Within r²SCAN, zinc-blende BeTe (uniaxially strained by +1.2% along [110]) is found to have a direction-averaged hole mass m<sub>h</sub> (harmonic mean) of 0.293 m_0, an energy relative to the unstrained structure of 1.066 meV atom⁻¹ and a uniaxial normal stress (compression negative) of 1.244 GPa.
Within HSE06+D3(BJ), C<sub>6</sub>H<sub>7</sub>NO<sub>3</sub> (space group P2<sub>1</sub>/m) (1.5 GPa) (remark: doubtful) is found to have a direction-averaged hole mass m<sub>h</sub> (harmonic mean) of 2.062 m_0.
Within r2SCAN+rVV10, Nb<sub>2</sub>MnO<sub>6</sub> (space group P4<sub>2</sub>/mnm) (remark: doubtful) is found to have a direction-averaged hole mass m<sub>h</sub> (harmonic mean) of 1.423 m_0.
hexagonal NiSrO<sub>3</sub> was studied in LDA, where its direction-averaged hole mass m<sub>h</sub> (harmonic mean) equals 3.201 m_0.
Within WC, Na2BaSiSe4 (space group I-42m) is found to have a direction-averaged hole mass m<sub>h</sub> (harmonic mean) of 0.960 m_0.
KRbC<sub>2</sub> (space group P-1) was studied in r²SCAN (remark: doubtful), where its direction-averaged hole mass m<sub>h</sub> (harmonic mean) equals 5.297 m_0.
Within r²SCAN, BiGa<sub>2</sub>Ir<sub>4</sub>Nb<sub>4</sub>Sb (space group I-4) (sheared by +4.5% between the [110] and [001] axes) is found to have a direction-averaged hole mass m<sub>h</sub> (harmonic mean) of 0.488 m_0, an energy relative to the unstrained structure of 9.844 meV atom⁻¹ and a tangential stress of 3.631 GPa.
Within PBEsol, Ba2Ag2Bi2Se3S3 (space group Pm) (remark: doubtful) is found to have a direction-averaged hole mass m<sub>h</sub> (harmonic mean) of 1.313 m_0.